PET-OMat-S (machine-learned potential) run on tetragonal YRh2GaSi (P4/nmm) (remark: without LO-TO splitting) finished: highest zone-center phonon = 422 cm-1
r2SCAN+D3(BJ) run on monoclinic Ir4CuAuZn6 (C2/m) finished: computed band gap = 0.00 eV
AM05 run on tetragonal Nb4CoP (P4/mcc) finished: density of states within about 0.4 eV of the Fermi level = 0.901 states/eV per atom
HSE06 run on hexagonal CeSn (P63/mmc), (10-10)-oriented surface, 3.8-Å-thick slab finished: work function = 3.83 eV
PET-MAD-S 1.6+D3(BJ) (machine-learned potential) run on Zr2TiS2Se4 (P3m1), Ta substituting for Zr (next to 6 Se), 1 in 8 finished: substitution energy = 1.83 eV
mBEEF run on tetragonal PoGa2Se4 (I4/m) finished: computed band gap = 1.88 eV
PBEsol run on monoclinic LiCa2RuO6 (P21/c), neutral lithium-on-ruthenium antisite, periodic cell with 40 atoms finished: density of states within about 0.4 eV of the Fermi level = 0.361 states/eV per atom, spin polarisation near the Fermi level = -45.31 %, net spin moment of the cell = 3.013 μB, largest spin moment on one atom = 0.554 μB
PET-OMat-S (machine-learned potential) run on Au3InBi2 (Cmcm) finished: formation energy = -0.11 eV/atom
r2SCAN run on rhombohedral thallium trichlorostannate (TlSnCl3) (R3c), gallium dopant on a tin site, 1/6 substitution (remark: doubtful: the moment doesn't fit the electron count, so bands are partly filled on this k-mesh) finished: net spin moment of the cell = 0.778 μB, largest spin moment on one atom = 0.287 μB
LAK run on Li4Hf3TiRh4Pb4 (P-43m) finished: onset of strong absorption (10 per μm) = 1.585 eV, reflectance at 589 nm = 53.88 %, refractive index at 589 nm = 5.496, extinction coefficient at 589 nm = 2.338, refractive index at 193 nm = 1.051, extinction coefficient at 193 nm = 2.367
r2SCAN run on Ba4SbBr5 (C2/m) finished: volume = 40.8 Å³/atom
LDA run on 3R-MoS2 (R3m), Ge substituting for Mo, 1 in 16 (remark: doubtful: it includes the strain energy of another functional's geometry) finished: substitution energy = 5.28 eV